At the r²SCAN level, CuPd2AuSn2 (P-3m1) shows a calculated band gap of 0.0 eV.

At the PBEsol level, the copper germanide Cu₃Ge (Pm-3m, No. 221) shows a density of states within about 0.2 eV of the Fermi level of 0.310 states/eV per atom, a mean Fermi velocity of 9.870 10⁵ m/s, a shear modulus (Hill average) of 48.99 GPa, a Young's modulus (Hill average) of 132.3 GPa, an elastic constant C11 of 196.7 GPa and an elastic constant C12 of 123.3 GPa.

At the PBE level, InGaNAs (P3m1) (+3% uniaxial strain along [0001]) shows a density of states within about 0.2 eV of the Fermi level of 0.123 states/eV per atom.

At the r²SCAN+D3(BJ) level, the lead tin phosphide PbSnP₂ (R3m, No. 160) (+4.5% biaxial strain in the (0001) plane) shows a volume of 33 Å³/atom.

At the r²SCAN level, TiSiO₄ (P2, No. 3) shows a volume of 16 Å³/atom.

According to HSE06@PBE, alpha-AlF3 (R-3c) has a calculated smallest direct gap of 9.887 eV. In experiments on it, the band gap is 11.0 eV (approximate value).

According to LDA, GaAl3O6 (R3) (-1.5% biaxial strain in the (0001) plane) has a lattice constant a of 4.713 Å, a lattice constant c of 13.11 Å, a density of 4.874 g/cm³, a mean distance to the nearest neighbour of 1.839 Å, a shortest distance from Al to its first shell of neighbours of 1.834 Å and a longest distance from Al to its first shell of neighbours of 1.953 Å.

At the PBE level, InB₂AlN₄ (P3m1, No. 156) shows a hole mass (harmonic mean over directions) of 0.694 m_e.